According to LDA, NiPt2 (space group Fm-3m) has a DOS near E$_F$ (about ±0.2 eV) of 1.632 states/eV per atom, a Fermi velocity averaged over the Fermi surface of 2.197 10⁵ m/s, a degree of spin polarisation around E$_F$ of -15.98 % and a largest single-site spin moment (m$_{max}$) of 0.670 Bohr magnetons.
At the PBEsol+D3 level, NaNO2 (space group Imm2) (+2% uniaxial strain along [010]) shows a strain energy E$_s$ of 0.836 meV/atom and a uniaxial tensile stress (negative in compression) of 1.003 GPa.
According to PET-MAD-S 1.6+D3(BJ) (machine-learned potential), HfNF (space group F$\bar{4}$3m, cubic) has a longitudinal sound speed in the polycrystalline material of 5.696 km s⁻¹, a S-wave velocity of the polycrystalline material of 2.756 km s⁻¹ and a Debye temperature from elastic constants of 411.9 K.
At the PBEsol level, Al$_2$YbLaO$_6$ (space group P$\bar{3}$m1, trigonal) (lattice parameters set to YYbAl$_2$O$_6$ values) shows a nearest-neighbor distance averaged over all atoms of 1.905 Å and an average La-site bond length (6 nearest neighbors) of 2.301 Å.